With DFT (r2SCAN), we obtain for interstitial C near the interface of nitrided SiO2 on 4H-SiC(11-20) (0.1 Å into the amorphous SiO2 from interface 2, bonded to 1 H + 1 N + 1 Si at charge +2, bonded to 1 O + 2 Si at charge -2) (remark: one site in one model; shallow levels aren't counted; the defect moves or rebonds away from this site) an equilibrium defect charge for any Fermi-level position in the band gap of 4H-SiC of 0.00 e.
Calculations on a Ga atom (with a share of the trapped electrons; neighbours O at 1.84, 1.93 and 1.98 Å; nearest metal Zn at 2.71 Å; 1.69 Å from the defect) at an O vacancy holding one H (charge -1; as H on metal; the missing O was bonded to 1 In, 1 Ga and 2 Zn; nearest metals Ga at 1.7 Å, Zn at 1.9 Å, In at 2.1 Å, Zn at 2.2 Å and Zn at 3.4 Å) in a-InGaZnO4 model prepared by cooling at 270 K/ps with DFT (r2SCAN) (remark: a learned potential made the glass; metals trap two of the electrons, and in HSE06 such forms are almost never as stable as charge +1) yield a change in s-orbital occupation in the atomic sphere relative to the same atom in the defect-free structure of 0.09.
Calculations on vacancy-assisted tin migration in RuTi (Pm-3m) (on the Ti sublattice, in a pair with one Ti vacancy) with RPBE on r2SCAN geometries (remark: not checked against measurements; an upper bound; activation energies built on it missed their lab check) yield a migration barrier in all three dimensions of 2.49 eV and a highest transition-state energy among the impurity hops, referenced to the ground-state impurity–vacancy complex of 2.35 eV.
With transition-state theory with Eckart tunneling on r2SCAN-D4//ωB97X-D3(BJ), we obtain for the gas-phase abstraction Al(CH3)3 + NH2 → Al(CH2)(CH3)2 + NH3 (remark: overstated, as the saddle lies below the reactants) a log10 of the high-pressure-limit rate constant (cm³ molecule⁻¹ s⁻¹) at 100 °C of -9.2, a log10 of the high-pressure-limit rate constant (cm³ molecule⁻¹ s⁻¹) at 200 °C of -9.2, a log10 of the high-pressure-limit rate constant (cm³ molecule⁻¹ s⁻¹) at 300 °C of -9.3 and a log10 of the high-pressure-limit rate constant (cm³ molecule⁻¹ s⁻¹) at 400 °C of -9.5.
With r2SCAN+rVV10, we obtain for polar orthorhombic (Pca21) HfO2 with La on 12.5% of the cation sites and compensating vacancies on 3.12% of the O sites, with the dopants clustered on neighbouring sites (stress-free, Hf28La4O62 cell, uniform polarization reversal through the tetragonal structure) (remark: this method missed its lab check; the polar phase is strongly distorted; real films switch at far lower fields) an E_c,int from the path's maximum slope, forward direction of 5.6 MV/cm and an intrinsic coercive field from max. dE/dP along the path, backward switching of 5.6 MV/cm.
Calculations on AlF2* → AlF* + F* on Rh(100) with harmonic transition-state theory on optB88-vdW//rev-vdW-DF2 (remark: the same calculation in rev-vdW-DF2 missed its lab check on barriers) yield a lg(k_fwd/s⁻¹) at 200 °C of 3.3, a lg(k_fwd/s⁻¹) at 300 °C of 4.9, a lg(k_fwd/s⁻¹) at 400 °C of 6.0 and a log10 k_b (s⁻¹ per site, unit coverages) at 300 °C of 9.9.
Calculations on the reaction Si-N + HCl → Si-Cl + H-N of one molecule with one Si-N bond in Hf2Si2O5N2 (amorphous) (one bond picked for low TS energy, r = 1.75 Å, attacked Si coordination: 2 O + 2 N, leaving N coordination: 3 Si (110°, 120° to the bond)) with PBE0-D3(BJ) on r2SCAN+rVV10 geometries (remark: barely checked against measurements; a learned potential made the glass; other bonds change too; probably about 0.2 eV too low, to judge by coupled cluster on molecules; the search is unsure in glasses with a metal; the attacked bond doesn't fully break; a higher saddle may lie on the way) yield an E_TS (vs. free gas + empty glass) of 1.34 eV.
With r2SCAN+rVV10, we obtain for the band of the symmetric C-H stretch of CH3 bonded to In (2 modes per cell) at the reacting site after the step O-H* + InMe3 → O-InMe2* + CH4 on hydroxylated monoclinic HfO2(-111), with 2.3 terminal OH and 2.3 bridging OH per nm² (1.3 nm² cell) (remark: noisy force constants; the product may have lower forms) a longitudinal Cartesian force constant between the bonded atoms of 30.2 eV/Å².
With LAK on r2SCAN geometries, we obtain for an O atom (bonded to 4 Zn; 3.09 Å from the defect) at an O vacancy holding one H (charge +1; as H on metal; the missing O was bonded to 1 In and 3 Zn; nearest metals Zn at 2.0 Å, Zn at 2.2 Å, In at 2.6 Å, Zn at 2.7 Å and Zn at 3.2 Å) in amorphous In-Zn-O with In:Zn = 1:5 (remark: such values missed their lab check; a learned potential made the glass; the sign means little, as η is near 1) a C_Q(¹⁷O) of 2.35 MHz.
Calculations on the reaction AlCl3* → AlCl2* + Cl* on Al-terminated RuAl(100) precovered with 1.9 tmm per nm² (1.07 nm² cell, tmm: trimethylenemethane) with optB88-vdW//rev-vdW-DF2 (remark: the same calculation in rev-vdW-DF2 missed its lab check on clean surfaces' barriers; the saddle has no imaginary mode on a rigid slab; the saddle is mainly another motion than the bond's breaking; the clean surface's value is doubtful) yield a TS energy shift, covered minus clean surface, gas-referenced of 0.47 eV.
Calculations on an In atom (bonded to 6 O; 3.70 Å from the defect) at an O vacancy (charge 0; the missing O was bonded to 2 In and 1 Zn; nearest metals In at 1.5 Å, In at 1.9 Å, Zn at 2.1 Å, Zn at 3.6 Å and In at 3.6 Å) in amorphous In-Zn-O with In:Zn = 2:1 with HSE06 on r2SCAN geometries (remark: such values missed their lab check, which had only other elements; a learned potential made the glass; includes a lasting rearrangement of the glass) yield a ¹¹⁵In quadrupole coupling C_Q (eQV_zz/h) of 271 MHz.
With optB88-vdW on rev-vdW-DF2 geometries, we obtain for an ordered monolayer of the carboxylic acid C7HF5O2 (R-COOH → RCOO* + ½ H2, R = pentafluorophenyl) on bare Ta(110) (3.72 molecules per nm², 2 per cell) (remark: this kind of calculation missed its lab check; such changes were mostly too negative; noisy by about 0.05 eV; a carboxylate has bent over, and binds through its carbon too) a work function shift ΔΦ on coating of 0.17 eV.
Calculations on the band of the symmetric N-C stretch of CH3 bonded to N (3 modes per cell) at the reacting site after the step Mg-O-H* + Hf(NMe2)4 → Mg-O-Hf(NMe2)3* + HNMe2 (earlier: MgCp2 binds at O-H and loses Cp as CpH, then H2O replaces the grafted group's Cp with OH, releasing CpH) on (101) surface of α-cristobalite SiO2 with 4.9 Q³ silanols/nm² (1.6 nm² surface cell) with r2SCAN+rVV10 (remark: such values missed their lab check in r2SCAN+rVV10; the product may have lower forms) yield a harmonic vibrational frequency of the band's lowest mode of 936 cm-1, a ν̃_harm of the band's highest-wavenumber component of 983 cm-1, a harmonic vibrational frequency for an electric field normal to the surface of 975 cm-1 and a harmonic IR band position for light polarized parallel to the surface of 957 cm-1.
Calculations on a substitutional calcium atom (CaC) in C (Fd-3m) (defect charge +2, spin moment 2 μ_B, concentration 1·10²⁰ cm⁻³, neglecting scattering by free electrons and holes) with HSE06 (partly with r2SCAN force constants) + T-matrix and Boltzmann transport (remark: the same calculation in r2SCAN missed its lab check on dopants that give free carriers; leaves out scattering by the defect's spin or reorientation; may not be converged in the phonon mesh; rough, as its spin state depends on the k-points) yield a κ_L at 200 K of 693 W/(m K), a κ_L at 400 K of 457 W/(m K) and a κ_L at 600 K of 405 W/(m K).
With ωB97M-V/C-PCM//B3LYP-D4, we obtain for the aqueous cleavage of the Si-Sb bond of SiF3-SbH2 (a cluster model of antimony-doped silicon) by water (in neat water with 3 additional explicit waters, associative route) (remark: this method missed its lab check) a ΔG‡(25 °C, largest rise from reactants or any earlier minimum) of 56.3 kJ/mol and a log10(k_Eyring/s⁻¹) per bond at 25 °C in pure water of 2.9.
Calculations on the [001] step on the (110) surface of Ir (Fm-3m) (no reconstruction, monolayer-high, from the (430) vicinal surface with 9.5 Å wide terraces) with LDA on rescaled PBEsol geometries (remark: rough, as it depends on the slab's thickness; such dipoles came out smaller than the few measured ones) yield a step dipole moment per repeat unit (positive when it reduces the work function) of 0.035 D.
With rev-vdW-DF2, we obtain for the elementary step HCOOH* → COOH* + H* on N(CH3)2-covered Mo(110) with 2.7 preadsorbed N(CH3)2 per nm² (supercell area of 1.12 nm²) (remark: this method missed its lab check on clean surfaces' barriers; any barrier to entering the layer is left out) a transition-state energy relative to the gas-phase reactant of -1.26 eV.
Calculations on AbA BcB CbC AcA CbC-stacked 5-layer MoS2 (stacking listed bottom to top, anions in uppercase) with optB86b-vdW (remark: not checked against measurements; this method probably binds layers somewhat too strongly) yield an interlayer binding energy per interface of 25.26 meV/Å^2.
With PW6B95-D3(BJ)//ωB97X-D3(BJ), we obtain for the gas-phase protonolysis of the In–Cp bond in CpIn by CH3SH, giving In(CH3S) + CpH (remark: the same calculation in ωB97M-V missed its lab check on activation energies) an activation enthalpy at 298 K relative to the separated reactants on the singlet surface of 60.2 kJ/mol.
Calculations on the reaction F* + H* → HF(g) (recombinative desorption) at facing atoms of two dimer rows (Ge-F and Ge-H) on otherwise hydrogen-covered germanium (001)-(2×1) surface (2.56 nm² supercell) with RPBE//r2SCAN+rVV10 (remark: r2SCAN+rVV10 missed its lab check on barriers; a state with two lone dangling bonds may have a lower, spin-polarized form) yield an activation energy of 1.87 eV, an activation energy of the reverse reaction starting from the adsorbed products of 0.47 eV and an E_a,overall incl. desorption (largest energy increase from any state to a later one) of 1.87 eV.
Calculations on a defect pair of iron substituting for gallium and a gallium vacancy defect (FeGa–VGa) in GaN (net spin moment: 3 μB for charge +1, 2 μB for charge 0) with DD-r2SCAN (remark: the spin is unsure; may be a broken-symmetry spin state; the carrier changes its orbital on the way; such barriers missed their lab check, and real ones can be far lower) yield a classical hole trapping barrier from configuration-coordinate potential energy curves, defect charge 0 before capture of 0.09 eV and a nonradiative hole capture barrier in the Marcus approximation, charge state 0 before capture of 0.15 eV.
Calculations on Ag on Al's site in wurtzite AlN (P63mc) (charge +1, spin 3/2, about C3v symmetry) with DD-PBE0 on HSE06 geometries yield a total spin-up minus spin-down population of the Ag atoms of 0.56 electrons, a total spin-up minus spin-down population of the Al atoms of 0.04 electrons and a total spin-up minus spin-down population of the N atoms of 2.39 electrons.
With DFT (r2SCAN), we obtain for interstitial Cl at the 90° Shockley partial in Si (Fd-3m) (Burgers vector 1/6⟨112⟩, line along ⟨110⟩, glide plane (111), core structure: glide set, with the single-period reconstruction, one defect per 15.4 Å of line) a nearest-neighbour distance of Cl in the bulk, charge state +1 of 2.14 Å and a Löwdin partial charge of Cl in the bulk for the +1 charge state of 0.00 e.
Calculations on F on O's site next to Ti on Zr's site in monoclinic ZrO2 (P21/c) (in its lowest form at each charge) with hybrid DFT (HSE06) (remark: not checked against measurements) yield a minimum eigenvalue of the elastic dipole tensor P(q = +1), electron chemical potential at the VBM (positive for a defect that expands the host) of -11.7 eV, a second-largest principal value of the elastic dipole tensor P_ij at q = +1 with the Fermi level at the valence band edge (positive sign for expansion) of -4.8 eV and a highest principal component of the elastic dipole tensor, P_max (charge state +1, Fermi level at the valence band maximum, positive for expansion of the host) of -3.5 eV.
Calculations on a single Pd adatom on Pt(100) with transition-state theory on PBEsol with r2SCAN+rVV10's prefactor (remark: the same calculation in r2SCAN+rVV10 missed its lab check on barriers; the prefactor is assumed, and may be tenfold off) yield an atomic exchange rate per path, adatom with surface atom, at 25 °C of 0.22 s⁻¹, an atomic exchange rate per path, adatom with surface atom, at 100 °C of 92 s⁻¹, an atomic exchange rate per path, adatom with surface atom, at 250 °C of 92000 s⁻¹ and an atomic exchange rate per path, adatom with surface atom, at 400 °C of 4.2e+06 s⁻¹.
Calculations on the etch step (*N)2(*NH)Si(NH2) + HF(g) + NH3(g) → (*N)2SiF(NH2)···*NH2 + NH3(g) (HF adding across the Si-N back bond (to *NH), with NH3 as the proton's relay) on a-Si3N4 surface at coverages of 4.3 nm⁻² for NH2 and 4.3 nm⁻² for NH (at the Si coordinated before reaction to four N (1.71, 1.71, 1.81, 1.85 Å), 1.16 nm² cell) with HSE06-D3(BJ)//r2SCAN+rVV10 (remark: one patch of a glass that a learned potential made; one site of one small amorphous model; the surface is metastable, as it has a lower form) yield a calculated thin-slab energy gap before the reaction step, taking surface states into account of 4.34 eV, a slab valence band maximum (VBM) including surface states, relative to vacuum, before reaction of -5.17 eV and a pre-reaction lowest unoccupied energy level of the slab with respect to vacuum of -0.83 eV.
Calculations on the aqueous cleavage of the Si-Ge bond of Si(OH)-Ge at a corner of a ten-atom cage cut from silicon and capped with H, as on a (111) face, with Si elsewhere (a cluster model of SiGe) by OH⁻ (3 extra explicit H2O, [etchant] = 1 M, direct route, no adduct) with ωB97M-V/C-PCM//B3LYP-D4 (remark: this method missed its lab check) yield a G(reactant complex) − G(separated reactants) at 25 °C of -20.1 kJ/mol, a G_rel(TS1) for Si-O formation, Si-Ge scission and H transfer (T = 25 °C, separated reactants = 0) of 35.3 kJ/mol, a relative Gibbs energy ΔG of the intermediate (bond cleaved, incoming group bound to the central atom, 25 °C, separated reactants as zero) of -28.4 kJ/mol, a relative free energy of the second transition structure (H transfer) at 25 °C, with the sum of the isolated reactants set to zero of -6.2 kJ/mol and a ΔG_PC relative to isolated reactants (T = 25 °C) of -66.4 kJ/mol.
With DFT (r2SCAN), we obtain for a Zn atom (neighbours O at 1.91, 1.98, 2.01 and 2.10 Å; nearest metal Zn at 2.71 Å; 2.88 Å from the defect) at interstitial H (charge +1; as a hydroxyl; nearest metals Zn at 2.4 Å, Zn at 2.5 Å, Zn at 2.5 Å, Zn at 2.6 Å and Zn at 2.8 Å) in amorphous Ga-Zn oxide (Ga:Zn = 1:5) (remark: such values missed their lab check; a learned potential made the glass; includes a lasting rearrangement of the glass) a ⁶⁷Zn C_Q of -23.3 MHz and an electric-field-gradient (EFG) asymmetry η of 0.47.
Calculations on randomly distributed Zn_Ru substitutional defects in Ru (P63/mmc) (c = 6.2/100 per lattice site, no phonons, direction-averaged) with PBEsol + Kubo-Greenwood yield an electrical resistivity in the T → 0 limit of 36.9 uOhm cm and a specific residual resistivity of the defects ρ_0/c of 5.9 μΩ cm per % of sites.
With transition-state theory with Eckart tunneling on CCSD(T)//ωB97X-D3(BJ) (ωB97X-V for some structures), we obtain for WCl6 + H2O2 → W(OOH)Cl5 + HCl (gas-phase protonolysis) (remark: the same calculation in ωB97M-V missed its lab check on rates; its basis overbinds saddles with such heavy atoms, so the barrier is probably too low) a log10 of the high-pressure-limit rate constant (cm³ molecule⁻¹ s⁻¹) at 100 °C of -25.1, a log10 of the high-pressure-limit rate constant (cm³ molecule⁻¹ s⁻¹) at 200 °C of -22.6, a log10 of the high-pressure-limit rate constant (cm³ molecule⁻¹ s⁻¹) at 300 °C of -20.9 and a log10 of the high-pressure-limit rate constant (cm³ molecule⁻¹ s⁻¹) at 400 °C of -19.7.
Calculations on a Zn atom (bonded to 4 O; 3.32 Å from the defect) at interstitial H (charge +1; as a hydroxyl; nearest metals Zn at 2.4 Å, Ga at 2.5 Å, Ga at 2.8 Å, Ga at 2.8 Å and Ga at 2.9 Å) in amorphous Ga-Zn oxide (Ga:Zn = 2:1) with DFT (r2SCAN) (remark: not checked against measurements; a learned potential made the glass; includes a lasting rearrangement of the glass; without the cell's charged background, about 0.2 eV higher per unit of positive charge; with the core hole its sign may differ) yield a Zn 1s binding energy shift in the initial-state approximation, relative to the Zn mean in the pristine film of 0.39 eV and a Zn 1s binding energy shift in the initial-state approximation, relative to the same atom without the defect of 0.00 eV.
With DFT (r2SCAN), we obtain for ZrN (Fm-3m) (in shear on (110) along [001], other stresses relaxed) an interatomic distance of the most elongated Zr-N neighbor pair at 0% applied shear strain of 2.293 Å, an interatomic distance of the most elongated Zr-N neighbor pair at 1.4% applied shear strain of 2.293 Å, an interatomic distance of the most elongated Zr-N neighbor pair at 3.5% applied shear strain of 2.294 Å, an interatomic distance of the most elongated Zr-N neighbor pair at 7% applied shear strain of 2.296 Å, an interatomic distance of the most elongated Zr-N neighbor pair at 10.5% applied shear strain of 2.299 Å and an interatomic distance of the most elongated Zr-N neighbor pair at 14% applied shear strain of 2.304 Å.